Computed values

SrAg7Zn5 (Imm2) by r2SCAN -> width of hyperbolic range 0.00 eV, mean interband ε2 from 800 to 2500 nm 49